Task: estimate the r2SCAN result for Nb2InO6 (No. 12) (at p = 4 GPa).
Answer: longest distance from Nb to its first shell of neighbours 2.223 Å and change in volume -4.805 %